Simulation summary

When ZrS2 (zirconium disulfide) [P2_1/c] is calculated with DFT (PBEsol), the shortest nearest-neighbor distance is 2.475 angstrom.
We ran DFT (PBEsol) on ScCu3In2O6 [C2/m] and found that its shortest nearest-neighbor distance is 1.815 angstrom.